Q: What does HSE06 + SOC give for free carriers (electrons) in Al4O7Sr (space group Pmn21)?
A: The Seebeck coefficient at 600 K (doping 1e+18 per cm³) is -474 μV/K, the Seebeck coefficient at 600 K (doping 1e+19 per cm³) is -280 μV/K and the Seebeck coefficient at 600 K (doping 1e+20 per cm³) is -111 μV/K.

Task: estimate the r2SCAN + SOC result for free carriers (electrons) in HfP2 (space group Pnma) (remark: The undoped crystal's own electrons and holes change the coefficient by 10 μV/K or more up to 10²¹ per cm³ at 300 K, up to 10²¹ at 600 K and up to 10²¹ at 900 K, and the second set's often at heavier doping and lower temperature too. Those values hang on the overlap, and on giving electrons and holes the same relaxation time. r2SCAN can close a real gap. HSE06 gives these bands no gap).
Answer: Seebeck coefficient at 900 K (doping 1e+18 per cm³) -9 μV/K, Seebeck coefficient at 900 K (doping 1e+19 per cm³) -9 μV/K, Seebeck coefficient at 900 K (doping 1e+20 per cm³) -11 μV/K and Seebeck coefficient at 900 K (doping 1e+21 per cm³) -30 μV/K